Computed values

compound	symmetry	system	functional	remark	result	expt.
alpha-strontium disilicide	-	(001) surface, 8.2 Å slab	AM05	doubtful: it includes the strain energy of another functional's geometry	surface energy 0.94 J/m²	-
ZnS	Cm	-	DFT-PBEsol	-	unit-cell parameter a 6.554 Å; length of lattice vector b 3.783 Å; c lattice constant 15.63 Å	-
GaScAl2O6	R3	-	SevenNet-0 (machine-learned potential)	-	C44 89.30 GPa; highest zone-center phonon frequency of the computed cell 670.6 cm^-1; enthalpy of mixing ΔH_mix from the R3 end members GaAl₃O₆ and GaSc₃O₆ 29.85 meV/atom; Poisson's ratio (Voigt–Reuss–Hill average) 0.300; aggregate compressional wave velocity V_P 8.611 km s⁻¹; aggregate shear-wave velocity V_S 4.601 km s⁻¹	-
trigonal AsGaInP	No. 156	-	DFT-PBE	-	unit-cell parameter a 4.129 Å; c lattice constant 6.796 Å	-
Zr4CN3	Pm-3m	-	DFT (r2SCAN)	-	E_form -1.76 eV per atom	-
orthorhombic ruthenium diboride	No. 59	-	DFT (LDA)	-	electronic DOS in a window of about ±0.4 eV centered on the Fermi energy 0.258 states/eV per atom	-
monoclinic S₂SeZr	No. 6	-	PET-OMAD-S+D3(BJ) (machine-learned potential)	-	Voigt–Reuss–Hill shear modulus 24.46 GPa; modulus of elasticity (Hill average) 62.51 GPa; Poisson's ratio (Voigt–Reuss–Hill average) 0.278	-
rhombohedral GeSb₂Se₄	No. 160	neutral Ge vacancy defect (VGe), vs. pure elements, 28 atoms/cell	PET-MAD-S 1.6 (machine-learned potential)	doubtful: it includes the strain energy of another functional's geometry	formation enthalpy 1.16 eV	-
WMoN2	Pmm2	neutral Mo-on-W antisite, 32-atom cell	DFT-PBE	-	electronic DOS in a window of about ±0.4 eV centered on the Fermi energy 0.543 states/eV per atom	-
Zr3Ta3Al2C4	P-3m1	N substituting for C (site 2 of 2), 8.33% N	DFT-PBEsol	-	electronic DOS in a window of about ±0.4 eV centered on the Fermi energy 0.317 states/eV per atom	-
trigonal ordered W₀.₅Mo₀.₅C	No. 164	In substitutional on Mo (InMo), 25% In doping	DFT (LDA)	-	electronic DOS in a window of about ±0.4 eV centered on the Fermi energy 0.311 states/eV per atom	-
rhombohedral AsIMg₂	No. 160	(112̄0) surface, 4.4 Å slab	LAK	doubtful: it includes the strain energy of another functional's geometry	surface energy 0.33 J/m²	-
Bi5SbSeTe8	Cm	-	rev-vdW-DF2	doubtful: it includes the strain energy of another functional's geometry	E_form -0.23 eV per atom	-
monoclinic AlGa₄In₃N₈	No. 6	-	PET-OMat-S (machine-learned potential)	-	Voigt–Reuss–Hill shear modulus 81.65 GPa; modulus of elasticity (Hill average) 206.7 GPa; Poisson's ratio (Voigt–Reuss–Hill average) 0.266; empirical Vickers hardness estimate 12.33 GPa	-
Bi2O2Se	I4/mmm	(101) surface, 11.2 Å film	PBE+D4	-	calculated electronic band gap 1.37 eV	-
theta-alumina	No. 12	(100) surface, 5.8 Å slab	DFT (LDA)	-	EA 2.75 eV	Al2O3 (amorphous): electron affinity 3 eV
triclinic S₂SeSn₂Te	No. 1	-	r²SCAN+D3(BJ)	doubtful: the average over energy may be far from the value at the Fermi level itself, and can even change the other way	electronic DOS in a window of about ±0.4 eV centered on the Fermi energy 0.102 states/eV per atom	-
zinc-blende hafnium carbide	No. 216	(110) surface, 3.6 Å slab	revTPSS	-	ionization potential (IP) 3.71 eV	-
cubic Au₇W	No. 229	-	EAM (force field)	doubtful: the cell and its end members may not have kept one structure	mixing energy relative to W and Au in the Im3̄m structure 176.3 meV/atom	-
MnPTe₃	-	sheet	DFT (LDA)	-	electronic DOS in a window of about ±0.4 eV centered on the Fermi energy 0.616 states/eV per atom; spin polarisation in the vicinity of the Fermi level 11.92 %; maximum spin magnetic moment on a single atom 3.752 μ_B	-
CsRbK2Se6	Cm	-	PBE+D3(BJ)	doubtful: it includes the strain energy of another functional's geometry	E_form -0.83 eV per atom	-
orthorhombic HfMg₄O₈Ti	No. 17	neutral Mg vacancy defect (VMg) (site 2 of 3), vs. pure elements, 28 atoms/cell	DFT (r2SCAN)	-	formation enthalpy 9.26 eV	-
Ga2AlN2P	Cm	-	MACE-MPA-0 (machine-learned potential)	-	Voigt–Reuss–Hill shear modulus 55.70 GPa; modulus of elasticity (Hill average) 142.2 GPa; Poisson's ratio (Voigt–Reuss–Hill average) 0.276; empirical Vickers hardness estimate 8.410 GPa	-
trigonal Hf₂SSeTe₂	No. 156	Cl substitutional on S (ClS), site fraction 1/4	PBE+D3(BJ)	-	unit-cell parameter a 3.696 Å; c lattice constant 13.19 Å; average nearest-neighbor distance at the 3-coordinate dopant site 2.705 Å; volumetric strain based on volume per atom 0.333 %	-